Within r2SCAN, an isolated [111] wire in vacuum, 0.45 nm in diameter, of OsAl (Pm-3m) (6 atoms per repeat, as Al3Os3, in a competing spin state with moments of up to 0.25 μB that sum to 0.46 μB) is found to have an E − E(nonmagnetic) per 6-atom cell of -0.007 eV.